PBEsol run on L11 NiCu (R-3m) finished: net spin moment = 0.1 μ_B/atom
PBE run on hexagonal Ni2Cu3Co3 (P-6m2) finished: net spin moment = 0.8 μ_B/atom
r²SCAN run on trigonal Li14Co2O9 (P-3) finished: net spin moment = 0.2 μ_B/atom
PW91 run on VPtSi (F-43m) finished: net spin moment = 0.3 μ_B/atom
r²SCAN run on orthorhombic LiCoSnO4 (Imma) finished: net spin moment = 0.0 μ_B/atom
revPBE run on MnVAs2Br2 (Pm) finished: net spin moment = 0.7 μ_B/atom
PBEsol run on hexagonal Ti3Co3SiGe2 (P-6) finished: net spin moment = 0.0 μ_B/atom
PBE+U run on monoclinic EuPt2B2 (C2/c) finished: net spin moment = 1.4 μ_B/atom
PBEsol run on L12 Ni3Pt (Pm-3m) finished: net spin moment = 0.6 μ_B/atom [experiment: saturation moment per atom 0.38 μB (Cu3Au type (L1_2), ordered, annealed, ordered; extrapolated to 0 K)]
PBE+U run on tetragonal Ba2CrO3F (P4/nmm) finished: net spin moment = 0.4 μ_B/atom
PBE run on trigonal Co2Ag2AlAs (P3m1), +4.5% [0001] uniaxial strain, lateral dimensions fixed (remark: doubtful) finished: net spin moment = 0.0 μ_B/atom
HSE06 run on NiF2, sheet finished: net spin moment = 0.7 μ_B/atom